A Ga atom (bonded to 4 O; 3.96 Å from the defect) at interstitial H (charge -1; as H on metal; nearest metals In at 1.7 Å, Zn at 3.0 Å, Ga at 3.2 Å, Zn at 3.4 Å and Zn at 3.5 Å) in amorphous InGaZnO4 (cooled at 270 K/ps) was studied in LAK on r2SCAN geometries (remark: such values missed their lab check; a learned potential made the glass; usually not the lowest form at this charge), where its ⁷¹Ga quadrupole coupling C_Q (eQV_zz/h) equals 13.6 MHz.